* hafnium carbide in Fm-3m, glide on (111) with slip vector 1/6[-1-12]: LDA on r²SCAN geometries (remark: not checked against measurements; this path leads to another fault) unstable stacking fault energy γ_usf with in-plane relaxation also allowed 3006 mJ/m²
* gaseous GaMe2(AsH3)⁻, singlet, anion of: (arsine)dimethylgallium: ωB97M-V//ωB97X-D3(BJ) singlet-to-triplet electronic energy change 0.70 eV
* W(110) (bare) vs. AlN(0001) (top Al atoms: 75% NH2, 25% NH3), initial uptake of tetrakis(dimethylamido)hafnium after the inhibitor trimethoxy(propyl)silane (100 Pa; a layer with a one-molecule gap in each cell wherever it stays), precursor supplied at 10 Pa: transition-state theory on optB88-vdW//r²SCAN+rVV10 (no better than guessing on published processes) (remark: r2SCAN+rVV10 missed its lab check on sticking probabilities; first steps on ideal surfaces, not a film's selectivity; this approach missed its lab check on selectivity) lg of the substrate-to-substrate uptake rate ratio, W(110) divided by AlN, T = 150 °C 7.1
* a-InGaZnO (In:Ga:Zn = 5:1:6), O atom (bonded to 1 In, 1 Ga and 1 Zn at 1.85 to 2.18 Å), defect-free quenched configuration #1: LAK on r²SCAN geometries (remark: such values missed their lab check; a learned potential made the glass; the sign means little, as η is near 1) electric quadrupole coupling constant C_Q of the O-17 nucleus 3.37 MHz
* wz-GaN with a cation-site Sc concentration of 8.33%, (0001) film, εxx = εyy = -3%, single SQS cell (Ga44Sc4N48): LDA (remark: not checked against measurements) electromechanical coupling coefficient k_t² 0.7 %
* sinoite (disilicon dinitride oxide), titanium diffusing interstitially, path: the lowest for long-range travel along one line, charge +2: r2SCAN (remark: a rival form or path lies close; the supercell may bias an open shell's anisotropy; not checked against measurements) biaxial strain sensitivity of the activation energy for migration, (001) plane, tension positive -116 meV/%, slope of the hopping barrier versus tensile strain for uniaxial loading along [100] 4 meV/%
* β-silicon nitride in P6_3/m, Ir_{Si}, minimum-energy configuration at every charge state: HSE06 (remark: the spin is unsure; the supercell may bias an open shell's anisotropy; not checked against measurements) (0/-1) charge transition level above the VBM at -1.5% hydrostatic volume change 2.815 eV, (0/-1) charge transition level above the VBM at +1.5% hydrostatic volume change 2.702 eV, defect level E(0/-1) − Ev, (001) biaxial strain of -2% 2.755 eV, defect level E(0/-1) − Ev, (001) biaxial strain of +2% 2.696 eV, thermodynamic transition level (0/-1) relative to the valence band maximum, uniaxial stress along [100] giving -1% strain, energetically preferred orientation 2.753 eV, thermodynamic transition level (0/-1) relative to the valence band maximum, uniaxial stress along [100] giving +1% strain, energetically preferred orientation 2.744 eV
* 5-atom molybdenum cluster on the (0001) surface of titanium: PBEsol (remark: the slab's magnetism may be an artefact; the same calculation in r2SCAN+rVV10 missed its lab check; reactions weren't searched for, so a lower one may exist) energy of a surface-bond-breaking form relative to the ground-state intact form -0.01 eV